Computed values

LiMn4AsS3 (space group P3m1, no. 156)
functional: r2SCAN
formation energy from the elements: -0.94 eV/atom